[DFT (r2SCAN)] tetragonal FeSi3Y (#107): intensity reflection coefficient at 450 nm = 52 %, intensity reflection coefficient at 550 nm = 55 %, intensity reflection coefficient at 633 nm = 57 %, intensity reflection coefficient at 650 nm = 58 %
[DFT (r2SCAN)] orthorhombic Ag2Ca5Pd2 (#64): intensity reflection coefficient at 450 nm = 51 %, intensity reflection coefficient at 550 nm = 57 %, intensity reflection coefficient at 633 nm = 61 %, intensity reflection coefficient at 650 nm = 62 %
[DFT (r2SCAN)] rhombohedral Al8LaY3 (#160): intensity reflection coefficient at 450 nm = 56 %, intensity reflection coefficient at 550 nm = 62 %, intensity reflection coefficient at 633 nm = 62 %, intensity reflection coefficient at 650 nm = 62 %
[DFT (r2SCAN)] Pd2BiTe (Pbcm): intensity reflection coefficient at 450 nm = 56 %, intensity reflection coefficient at 550 nm = 66 %, intensity reflection coefficient at 633 nm = 72 %, intensity reflection coefficient at 650 nm = 73 %
[DFT (r2SCAN)] hexagonal RaTl3 (#194): intensity reflection coefficient at 450 nm = 63 %, intensity reflection coefficient at 550 nm = 65 %, intensity reflection coefficient at 633 nm = 62 %, intensity reflection coefficient at 650 nm = 62 %
[DFT (r2SCAN)] cubic CoHf2Ir (#225): intensity reflection coefficient at 450 nm = 40 %, intensity reflection coefficient at 550 nm = 53 %, intensity reflection coefficient at 633 nm = 54 %, intensity reflection coefficient at 650 nm = 53 %
[DFT (r2SCAN)] orthorhombic Ca2Ga3Zn (#69): intensity reflection coefficient at 450 nm = 49 %, intensity reflection coefficient at 550 nm = 67 %, intensity reflection coefficient at 633 nm = 70 %, intensity reflection coefficient at 650 nm = 69 %
[DFT (r2SCAN)] Ir3Ge2P2 (P21/c): intensity reflection coefficient at 450 nm = 47 %, intensity reflection coefficient at 550 nm = 46 %, intensity reflection coefficient at 633 nm = 45 %, intensity reflection coefficient at 650 nm = 45 %
[DFT (r2SCAN)] monoclinic BaGe2Ni2 (#12): intensity reflection coefficient at 450 nm = 36 %, intensity reflection coefficient at 550 nm = 44 %, intensity reflection coefficient at 633 nm = 52 %, intensity reflection coefficient at 650 nm = 53 %
[DFT (r2SCAN)] rhombohedral Mg4Pt5Sb4 (#160): intensity reflection coefficient at 450 nm = 41 %, intensity reflection coefficient at 550 nm = 38 %, intensity reflection coefficient at 633 nm = 46 %, intensity reflection coefficient at 650 nm = 46 %
[DFT (r2SCAN)] orthorhombic Ba3In2Sn2 (#71): intensity reflection coefficient at 450 nm = 45 %, intensity reflection coefficient at 550 nm = 47 %, intensity reflection coefficient at 633 nm = 44 %, intensity reflection coefficient at 650 nm = 43 %
[DFT (r2SCAN)] NbFe4Zn (F-43m): intensity reflection coefficient at 450 nm = 52 %, intensity reflection coefficient at 550 nm = 60 %, intensity reflection coefficient at 633 nm = 56 %, intensity reflection coefficient at 650 nm = 56 %
[DFT (r2SCAN)] hexagonal BSnTa2 (#194): intensity reflection coefficient at 450 nm = 43 %, intensity reflection coefficient at 550 nm = 41 %, intensity reflection coefficient at 633 nm = 43 %, intensity reflection coefficient at 650 nm = 45 %
[DFT (r2SCAN)] Ti3BO (Cmcm): intensity reflection coefficient at 450 nm = 47 %, intensity reflection coefficient at 550 nm = 47 %, intensity reflection coefficient at 633 nm = 50 %, intensity reflection coefficient at 650 nm = 51 %
[DFT (r2SCAN)] orthorhombic KPaRhS3 (#63): intensity reflection coefficient at 450 nm = 26 %, intensity reflection coefficient at 550 nm = 28 %, intensity reflection coefficient at 633 nm = 30 %, intensity reflection coefficient at 650 nm = 31 %
[DFT (r2SCAN)] Ni5Cu4 (I4/mmm): intensity reflection coefficient at 450 nm = 58 %, intensity reflection coefficient at 550 nm = 63 %, intensity reflection coefficient at 633 nm = 67 %, intensity reflection coefficient at 650 nm = 67 %
[DFT (r2SCAN)] cubic Fe4HfMg (#216): intensity reflection coefficient at 450 nm = 46 %, intensity reflection coefficient at 550 nm = 56 %, intensity reflection coefficient at 633 nm = 56 %, intensity reflection coefficient at 650 nm = 56 %
[DFT (r2SCAN)] trigonal Al7Sr2 (#164): intensity reflection coefficient at 450 nm = 66 %, intensity reflection coefficient at 550 nm = 67 %, intensity reflection coefficient at 633 nm = 67 %, intensity reflection coefficient at 650 nm = 67 %
[DFT (r2SCAN)] tetragonal Li4Pt (#87): intensity reflection coefficient at 450 nm = 53 %, intensity reflection coefficient at 550 nm = 68 %, intensity reflection coefficient at 633 nm = 76 %, intensity reflection coefficient at 650 nm = 76 %
[DFT (r2SCAN)] orthorhombic Ge4La3Pd2Ru2 (#71): intensity reflection coefficient at 450 nm = 40 %, intensity reflection coefficient at 550 nm = 44 %, intensity reflection coefficient at 633 nm = 42 %, intensity reflection coefficient at 650 nm = 42 %
[DFT (r2SCAN)] tetragonal InRh2Ta (#123): intensity reflection coefficient at 450 nm = 49 %, intensity reflection coefficient at 550 nm = 57 %, intensity reflection coefficient at 633 nm = 57 %, intensity reflection coefficient at 650 nm = 58 %
[DFT (r2SCAN)] tetragonal InRh5Ta4 (#123): intensity reflection coefficient at 450 nm = 54 %, intensity reflection coefficient at 550 nm = 57 %, intensity reflection coefficient at 633 nm = 56 %, intensity reflection coefficient at 650 nm = 56 %
[DFT (r2SCAN)] tetragonal Pd3PtSi4Sr2 (#115): intensity reflection coefficient at 450 nm = 51 %, intensity reflection coefficient at 550 nm = 65 %, intensity reflection coefficient at 633 nm = 71 %, intensity reflection coefficient at 650 nm = 72 %
[DFT (r2SCAN)] tetragonal IrSn3Y (#107): intensity reflection coefficient at 450 nm = 57 %, intensity reflection coefficient at 550 nm = 57 %, intensity reflection coefficient at 633 nm = 58 %, intensity reflection coefficient at 650 nm = 59 %